Simulation summary

Al4 Cd1 Mg1 O8 [F-43m], -1.5% biaxial strain parallel to (001) by PBE -> density 4.329 g/cm³, mean distance to the nearest neighbour 1.945 Å, shortest distance from Cd to its first shell of neighbours 2.087 Å, longest distance from Cd to its first shell of neighbours 2.087 Å, strain normal to the (001) plane 1.844 %
CaSc2HfO6 [P4/mmm] by PBE -> density 5.338 g/cm³, mean distance to the nearest neighbour 2.134 Å, lattice constant a 3.925 Å, lattice constant c 8.166 Å, mean distance from the Ca site to its 4 nearest neighbours 2.776 Å
Br6 Cu1 Rb2 Sb1 [P-3m1] by PBEsol -> density 4.450 g/cm³, mean distance to the nearest neighbour 2.912 Å, lattice constant a 7.539 Å, lattice constant c 6.335 Å, mean distance from the Br site to its 2 nearest neighbours 2.734 Å
Cl2 Zn1 [C2/m] by rev-vdW-DF2 -> density 3.565 g/cm³, mean distance to the nearest neighbour 2.473 Å, lattice constant a 6.170 Å, lattice constant b 3.562 Å, lattice constant c 5.777 Å, β of the conventional cell 90.04 ° [expt.: Cl2 Zn1 (phase not stated): density = 2.91 g/cm³ (specific gravity)]